DFT results

Crystal	Symmetry	System	Theory	Remark	γ_surf [J/m2]
RbSc(CO3)2	R-3	(10-17) face	r2SCAN meta-GGA	-	0.43
Rb7Er6IrS14	R-3	(3-1-24) face	r2SCAN meta-GGA	-	0.40
Pd7PtIn2Al2	Pm	(013) surface	r2SCAN+rVV10	-	1.70
W4BeB4	Cmcm	(1 1 1) face	r2SCAN meta-GGA	-	2.47
Ca2Sc2O5	Pnma	(141) surface	r2SCAN+rVV10	-	1.51
LuRhO3 perovskite	-	(0 2 1) face	r2SCAN meta-GGA	-	1.97
La2Al3Si3	P3m1	(0001) face	r2SCAN meta-GGA	-	0.92
Na3Al13Te20	R3	(21-31) face	r2SCAN+rVV10	perhaps lowered by a distortion	0.45
LaYS3	Ibca	(1 0 1) face	r2SCAN meta-GGA	-	0.65
TaMo2SnN	P4/nmm	(001) surface	r2SCAN meta-GGA	-	0.40
Nd2Ni2Sn	Immm	(0 1 1) face, no spin	r2SCAN meta-GGA	-	1.18
PbZn31Te32	P-4m2	(201) surface	r2SCAN+rVV10	may be polar	0.49